HSE06 ΔSCF on r²SCAN geometries run on In-Ga-O in the amorphous phase (In:Ga at. ratio 1:5), Ga atom (with a share of the trapped electrons; neighbours O at 1.89, 1.90 and 1.92 Å; nearest metal In at 2.66 Å; 1.52 Å from the defect) at an O vacancy (charge 0; the missing O was bonded to 1 In and 2 Ga; nearest metals Ga at 1.5 Å, In at 1.8 Å, Ga at 2.3 Å, Ga at 3.2 Å and Ga at 3.4 Å) (remark: not checked against measurements; a learned potential made the glass) finished: core-level Ga 2p binding-energy shift (relative to its element's mean in the defect-free film) = -0.35 eV
r²SCAN ΔSCF run on a-In2O3, O atom (of those within 4 Å) whose 1s level changes most at an O vacancy holding two H (charge 0) (remark: not checked against measurements; a learned potential made the glass; some sites aren't minima in HSE06; some sites include a lasting rearrangement of the glass) finished: core-level O 1s binding-energy shift (relative to its element's mean in the defect-free film, mean over 7 sites) = -0.04 eV, core-level O 1s binding-energy shift (relative to its element's mean in the defect-free film, lowest of 7 sites) = -0.33 eV, core-level O 1s binding-energy shift (relative to its element's mean in the defect-free film, highest of 7 sites) = 0.25 eV, scatter (1σ) of the core-level O 1s binding-energy shift (over 7 sites) = 0.22 eV, core-level O 1s binding-energy shift (relative to its element's mean in the defect-free film, mean over the 3 sites where it's bonded to 3 In) = -0.24 eV, core-level O 1s binding-energy shift (relative to its element's mean in the defect-free film, mean over the 4 sites where it's bonded to 4 In) = 0.12 eV
DFT-HSE06 run on wurtzite gallium nitride (space group P63mc, No. 186), Fe–N complex (Fe_Ga–N_i), charge +1, spin 5/2, about C1 symmetry, nucleus: Ga with 4 N at 1.93 to 1.96 Å, 3.17 Å from the atom with the most spin (remark: a state with opposed spins is lower; not HSE06's ground state; the isotropic part lacks core polarization) finished: principal ⁶⁹Ga hyperfine value (smallest in size) = 4.96 MHz, principal ⁶⁹Ga hyperfine value (middle in size) = 5.54 MHz, principal ⁶⁹Ga hyperfine value (largest in size) = 8.13 MHz
RPBE run on a single Cu adatom on Ni(111) under 1.5% of biaxial tension (remark: the same calculation in r2SCAN+rVV10 missed its lab check on metal adatoms) finished: adsorption energy from the free atom (negative if bound) = -2.537 eV
LAK on r²SCAN geometries run on a-Ga2O3, Ga atom (bonded to 4 O; 3.80 Å from the defect) at an O vacancy (charge 0; the missing O was bonded to 3 Ga; nearest metals Ga at 1.4 Å, Ga at 1.5 Å, Ga at 2.3 Å, Ga at 3.3 Å and Ga at 3.3 Å) (remark: such values missed their lab check; a learned potential made the glass) finished: quadrupole coupling C_Q of ⁷¹Ga = -17.7 MHz
DFT-r2SCAN run on ruthenium dioxide (space group P42/mnm, No. 136), C_i diffusion, at the highest-energy transition state for diffusion along [001], C coordinated by 2 O (remark: run without spin, though r2SCAN would give the crystal moments; rough, from a coarse k-mesh) finished: relaxation volume = 10.8 Å³
rev-vdW-DF2 run on Mo(110)-(2×1)-O with O in threefold hollows at half-monolayer coverage, band of the symmetric Mo-O stretch of OH bonded to three Mo (one mode per cell) at the reacting site after the step H2O → OH* + H* (H2O dissociates at a bond to H), 1.1 nm² surface cell (remark: not checked against measurements; the product may have lower forms) finished: infrared intensity (per cell, field normal to the surface) = 2.4 km/mol
DFT-r2SCAN run on Ga-Zn-O in the amorphous phase (Ga:Zn at. ratio 1:2), Ga atom (neighbours O at 1.81, 1.82, 1.89 and 1.94 Å; nearest metal Zn at 2.86 Å; 3.39 Å from the defect) at an O vacancy holding one H (charge 0; as H on metal; the missing O was bonded to 2 Ga and 1 Zn; nearest metals Zn at 1.6 Å, Ga at 2.0 Å, Ga at 2.6 Å, Ga at 3.2 Å and Zn at 3.2 Å) (remark: a learned potential made the glass; it may ionize in a larger cell; this form is never the stable one in HSE06) finished: net s spin on the atom (in its PAW sphere) = 0.004 electrons, net p spin on the atom (in its PAW sphere) = 0.003 electrons, net d spin on the atom (in its PAW sphere) = 0.001 electrons
DD-PBE0 on HSE06 geometries run on HfZrO4 (space group Pc), Sc on Hf's site next to W on Hf's site, polar orthorhombic phase, Hf and Zr in alternate (001) planes, charge 0, spin 1/2, about C1 symmetry, nucleus: Sc with 7 O at 2.06 to 2.49 Å, part of the defect, 3.57 Å from the atom with the most spin (remark: transition-metal guests' couplings missed their lab check) finished: isotropic ⁴⁵Sc hyperfine coupling a = -0.39 MHz, axial ⁴⁵Sc hyperfine coupling b (A∥ = a + 2b) = 0.37 MHz
r²SCAN+rVV10//rev-vdW-DF2 run on the reaction NH* → H* + N* on Al-terminated D023-ZrAl3(110) (remark: the same calculation in rev-vdW-DF2 missed its lab check) finished: activation barrier from the adsorbed reactant = 1.55 eV
DFT-r2SCAN run on cubic zinc-blende ZnO with Si substituted on 2.08% of the cation sites and 2.08% of the cation sites left vacant for charge compensation, 0 GPa, Zn46SiO48 quasirandom supercell, single configuration (remark: not checked against measurements) finished: energy relative to the wurtzite phase = 19.9 meV per formula unit
r²SCAN+rVV10 run on hydroxylated m-HfO2(-111) with 2.3 terminal and 2.3 bridging OH groups per nm², reaction O-Si(OEt)3* + H2O → O-Si(OH)(OEt)2* + EtOH (co-reactant's ligand exchange; following O-H* + Si(OEt)4 → O-Si(OEt)3* + EtOH; the grafted Si is bonded to two O of the surface), 1.31 nm² supercell (remark: this method missed its lab check on barriers; a higher saddle may lie on the way; other bonds change too; the barrier may be largely the molecule's release from another site) finished: reverse barrier (from the adsorbed products) = 0.47 eV
PBEsol on HSE06 geometries run on rutile titanium dioxide (space group P42/mnm, No. 136), Ni-on-Ti substitution (Ni_Ti), charge -2, spin 1, about D2h symmetry, nucleus: Ni with 6 O at 2.04 to 2.05 Å, part of the defect and with the most spin finished: net spin on the atom (in its Voronoi cell) = 1.489 electrons
optB88-vdW//rev-vdW-DF2 run on the reaction cyclo[CH2CH2CH2CH2CH2CH2CHCH]* → cyclo[CH2CH2CH2CHCH2CH2CHCH]* + H* on Ir(100) (remark: not checked against measurements) finished: reaction energy (each species adsorbed separately) = -0.10 eV
DFT-HSE06 run on wurtzite AlN (space group P63mc), Pd on Al's site, net spin 1 μB at charge +2 and 2 μB at charge +1 finished: mass-weighted displacement ΔQ between the charge states (+2/+1) = 1.07 amu^½ Å, largest displacement of an atom between the charge states (+2/+1) = 0.12 Å
harmonic transition-state theory on RPBE//rev-vdW-DF2 run on reaction Ni(EtCp)2* → Ni(EtCp)* + (EtCp)* on Ni/Si-terminated NiSi(111) precovered with 3.9 I per nm², supercell area of 1.54 nm² (remark: the barrier may be too high, as the path starts above the reactants' lowest state; may be too fast, as any rise to the separated fragments isn't counted; the reactant is unbound in this method, so this means little) finished: log10 of the forward rate constant in s⁻¹ (200 °C) = -6.9, log10 of the forward rate constant in s⁻¹ (300 °C) = -3.5, log10 of the forward rate constant in s⁻¹ (400 °C) = -1.1
HSE06-D3(BJ)//r²SCAN+rVV10 run on (000-1) face of 4H-SiC with one hydrogen atom bonded to every surface carbon atom, etch step (*Si)CH3 + H(g) → *Si• + CH4(g) (H• breaking the last C-Si back bond, from the C side; once the site has reacted with 2 H2), cell area 0.98 nm² (remark: not checked against measurements; on the hexagonally stacked one of this polytype's two terraces) finished: adsorption energy before reaction (negative if bound) = -0.03 eV
DFT-r2SCAN run on amorphous Si2N2O with 1.7 NH2, 3.4 OH and 3.4 NH per nm², recoil ejection of Si(NH2) from the surface, kick along the outward normal to the group Si(NH2) as a whole, which has 2 Si-O and 1 Si-N bonds to the surface and whose Si lies 2.33 Å below the highest atom, 1.18 nm² cell at 0 K (remark: not checked against measurements; a learned potential made the glass) finished: frozen-atom removal energy (to take neutral Si(NH2) far away with every atom frozen) = 14.38 eV
HSE06-D3(BJ)//r²SCAN+rVV10 run on bare tetragonal SrTiO3(001), TiO2-ended, etch step *TiF3 + HF(g) → *TiF3-F + H (on 1 O), where F is shared with Ti, Sr and Sr (HF splitting its H-F bond; once the site has reacted with 3 HF), 1.21 nm² cell (remark: not checked against measurements; the product isn't quite the equation's) finished: reverse barrier (from an intermediate) = 1.09 eV
HISS run on MgO (space group Fm-3m), Zr on Mg's site, net spin 0 μB at charge +2 and 1 μB at charge +1 (remark: the carrier changes its orbital on the way; such barriers missed their lab check, and real ones can be far lower) finished: Marcus capture barrier (electron capture at charge +2) = 0.17 eV
r²SCAN on HSE06 geometries run on zircon-type hafnium silicate, Al–Y complex (Al_Si–Y_Hf), charge -1, spin 1/2, about Cs symmetry, nucleus: Hf with 8 O at 2.02 to 2.30 Å, 4.47 Å from the atom with the most spin (remark: the isotropic part lacks core polarization) finished: isotropic ¹⁷⁷Hf hyperfine coupling a = -1.85 MHz, axial ¹⁷⁷Hf hyperfine coupling b (A∥ = a + 2b) = -0.06 MHz
DFT-PBEsol run on aluminum arsenide (space group F-43m, No. 216), tensile axis ∥ [211], all other σij = 0 (remark: the same calculation in r2SCAN missed its lab check) finished: ideal tensile strength (first peak of the true stress) = 14.9 GPa
DFT-PBEsol run on Al (space group Fm-3m), randomly placed Mo atoms on Al sites, 5.8 per 100 lattice sites finished: density of states at the Fermi level = 0.41 states/(eV atom)
B2GP-PLYP-D3(BJ)//ωB97X-D3(BJ) run on gaseous SeCl(OSiMe3), name: chloro(trimethylsiloxo)selenium (remark: not checked against measurements) finished: vertical ionization energy = 8.57 eV, adiabatic ionization energy = 8.12 eV, vertical electron affinity = 0.09 eV, adiabatic electron affinity = 1.86 eV, anion vertical detachment energy = 3.47 eV
DFT-r2SCAN run on rhombohedral perovskite lanthanum aluminate, N–vacancy complex (N_O–V_O), in the q = -1 charge state (remark: such values missed their lab check, which had only other elements) finished: initial-state Al 2p binding-energy shift from the perfect crystal (one atom 1.4 Å from the defect's centre) = -0.48 eV, initial-state La 3d binding-energy shift from the perfect crystal (one atom 2.2 Å from the defect's centre) = -0.46 eV, initial-state La 3d binding-energy shift from the perfect crystal (one atom 2.3 Å from the defect's centre) = -0.50 eV, initial-state Al 2p binding-energy shift from the perfect crystal (one atom 2.9 Å from the defect's centre) = -0.42 eV, initial-state Al 2p binding-energy shift from the perfect crystal (one atom 3.1 Å from the defect's centre) = -0.08 eV, initial-state La 3d binding-energy shift from the perfect crystal (one atom 3.4 Å from the defect's centre) = -0.41 eV
rev-vdW-DF2//r²SCAN+rVV10 run on C54-type TiSi2(001), clean and reconstructed, after O adsorption at 0.6 nm⁻², reaction H2O(g) → O(surface) + H2(g), 1.57 nm² supercell (remark: not checked against measurements; a rebuilt layer, which a real surface needn't reach) finished: mean reaction energy (from zero up to this coverage) = -1.96 eV
HSE06 on r²SCAN geometries run on amorphous InGaZnO4 of low density (5.24 g/cm³), In atom (bonded to 5 O; 3.42 Å from the defect) at interstitial H (charge +1; as a hydroxyl; nearest metals Zn at 2.5 Å, Zn at 2.6 Å, Ga at 3.3 Å, Zn at 3.4 Å and In at 3.4 Å) (remark: such values missed their lab check, which had only other elements; a learned potential made the glass; includes a lasting rearrangement of the glass) finished: quadrupole coupling C_Q of ¹¹⁵In = 223 MHz
RPBE ΔSCF on r²SCAN+rVV10 geometries run on Ru(0001), with a full layer of H in fcc hollows, C atom (in C12H33HfN4, which has no bond to the surface; bonded to 3 H and C; one of 4 alike) of reacted Hf(NEtMe)4 (turned into C12H33HfN4 (with H from the slab, with no bond to the surface)), coverage 0.63 per nm² (remark: not checked against measurements; other products may be lower; the hole is probably overscreened in this small cell) finished: core-level C 1s binding-energy shift (relative to C bonded to 3 H and C in gaseous Hf(NEtMe)4, after adding the adsorbate-free surface's work function) = 0.28 eV
r²SCAN+rVV10 run on bare hexagonal La2O3(0001) surface, surface O atom (bonded to H and 3 La; 0.5 Å above the adsorbate-free surface's top heavy atom) beside reacted H2S (split into SH (on La) and H (on O)), coverage 0.83 × 10¹⁴ cm⁻² (remark: other products may be lower) finished: bond length O-H = 0.96 Å, shortest bond length O-La = 2.58 Å, longest bond length O-La = 2.60 Å
DFT-HSE06 run on Al8SbAs7 (space group F-43m, No. 216), Co-on-Al substitution (Co_Al), site 16e of an ordered alloy, neighbours 3×As and 1×Sb, ⟨d⟩ = 2.49 Å (remark: this method missed its lab check on levels) finished: zero phonon line (electron capture at charge 0) = 1.17 eV, relaxation energy (electron capture at charge 0) = 0.14 eV, mean phonon energy (electron capture at charge 0) = 37 meV, lower bound on the Huang Rhys factor (electron capture at charge 0) = 3.7, classical barrier to nonradiative capture (electron capture at charge 0) = 1.96 eV, emission peak if radiative (electron capture at charge 0) = 1.03 eV
r²SCAN+rVV10 run on H/Ge(100)-(2×1) with H-Ge-Ge-H dimers, etch step (*Ge)2Ge(OH)2 + H2O(g) + NH3(g) → (*Ge)Ge(OH)3 + *GeH + NH3(g) (H2O breaking the Ge-Ge back bond, with NH3 as the proton's relay; once the site has reacted with 1 H2O), cell area 1.28 nm² finished: zero-point correction to the co-adsorption energy of both molecules before reaction = 0.19 eV, zero-point correction to the reaction energy (from the separated reactants to the separated products) = -0.01 eV
r²SCAN ΔSCF on r²SCAN+rVV10 geometries run on bare Cu(100), O atom (bonded to O, and to 2 Cu of the surface; one of 2 alike) of intact adsorbed O3, coverage 0.99 per nm² (remark: not checked against measurements; at best metastable, as a reacted form is lower) finished: core-level O 1s binding-energy shift (relative to O bonded to O in gaseous O3, after adding the adsorbate-free surface's work function) = -6.31 eV, initial-state part of the O 1s shift (relative to O bonded to O in gaseous O3, after adding the adsorbate-free surface's work function) = -1.84 eV, final-state (screening) part of the O 1s shift (relative to O bonded to O in gaseous O3, after adding the adsorbate-free surface's work function) = -4.47 eV